{"compound": "Rb4CuSi2O7", "space_group": "P-1", "method": "r²SCAN+U", "ρ_calc [g/cc]": 3.68, "formation energy ΔEcp relative to the most competing phases [meV/atom]": -2}
{"compound": "Ca2LaTaO6", "space_group": "Pc", "method": "DFT (r2SCAN)", "ρ_calc [g/cc]": 6.04, "formation energy ΔEcp relative to the most competing phases [meV/atom]": -9, "cohesive energy Ec [eV/atom]": 6.76}